Calculated properties

Q: What does r2SCAN meta-GGA give for a random fcc Cu0.75Ag0.25 alloy?
A: The mean QTAIM (Bader) charge of Ag is -0.12 e and the mean QTAIM (Bader) charge of Cu is 0.04 e.

Task: estimate the r2SCAN meta-GGA result for a random fcc Ag0.833Mg0.167 alloy.
Answer: mean QTAIM (Bader) charge of Ag -0.31 e and mean QTAIM (Bader) charge of Mg 1.54 e